Computed values

crystal  space group  method  result
Pt2RhTi  P4/mmm  r2SCAN  spectrally averaged (700–1350 nm) volume-normalised absorption of a small nanosphere in water 2.5 μm² per μm³; spectrally averaged (400–700 nm) volume-normalised absorption of a small nanosphere in water 6.2 μm² per μm³
TiP-type AsZr  -  r2SCAN  formation energy from the elements -1.33 eV/atom